Simulation summary

Compound	Space group	Theory	Remark	Energy relative to the composition-weighted average of Ca2MgS3 and Ca2MgTe3 in their Immm forms [meV/atom]
Ca2MgTeS2	Immm	r²SCAN+D3(BJ)	doubtful: the cell and its end members may not have kept one structure	66.88